First-principles data

| Formula | System | Method | Remark | Result |
|---|---|---|---|---|
| amorphous In2O3 with one added Ru atom | EF = (E_VBM + E_CBM)/2 | r2SCAN meta-GGA | not checked against measurements; a learned potential made the glass; charge or spin leaves the guest in some cells; an electronic state is unsure | energetically favored charge state 4 e |
| oxygen vacancy near the Si4O5N2/Si(001) interface | a-Si4O5N2 side, 4.3 Å from interface 1, site with 2 Si nearest neighbors | HSE06 hybrid DFT | one site in one model; one charge is only metastable; this method missed its lab check | Et − Ev (+2/0), a-Si4O5N2 1.20 eV; energy from the +2/0 transition level up to the amorphous Si4O5N2 CBM 4.81 eV; (+1/0) charge transition level above the Si VBM -2.22 eV; trap level depth Ec − Et for the +1/0 transition, relative to Ec of silicon 3.34 eV; Et − Ev (+1/0), a-Si4O5N2 0.14 eV; energy from the +1/0 transition level up to the amorphous Si4O5N2 CBM 5.86 eV |
| Ge(100)-(2×1) surface made up of H–Ge–Ge–OH dimers with all OH groups on one side of the row | band of the bend of OH bonded to Ge (4 modes per cell) at the reacting site before the step O-H* + HfCl4 → O-HfCl3* + HCl, 1.3 nm² per periodic cell | rev-vdW-DF2 | - | intensity-weighted average harmonic wavenumber 916 cm-1 |
| Ti_Ir in IrAl(110) (Al/Ir-terminated, site depth 2.3 Å) | - | RPBE on rescaled rev-vdW-DF2 geometries | the same calculation in rev-vdW-DF2 missed its lab check on pure metals | formation energy of substitutional Ti on the Ir site (referenced to the elemental solids) 0.51 eV; seg. energy (ref. like site at depth 4.4 Å, negative favors this site) -1.02 eV |